Calculated properties

## Cl substituting for Ru at the coincidence interface of RuAl(110) with N-terminated TiN(111), substituting for Ru 1.3 Å from the interface plane, one solute atom per 1.64 nm², matched at 13:21 surface cells, rotated by 11.3°, TiN strained by 1.7% and -1.2%
r²SCAN results
remark: not checked against measurements; an idealized interface, with no sites tried inside the TiN
segregation energy from a substitutional site in bulk RuAl (negative if bound): -1.69 eV

## RuAl (CsCl prototype), Σ5 (310)[001] symmetric tilt GB, Cl on Ru site, substituting for Ru 0.4 Å from the boundary plane, one solute atom per 0.84 nm²
r²SCAN results
remark: not checked against measurements
segregation energy from a substitutional site in bulk RuAl (negative if bound): -0.65 eV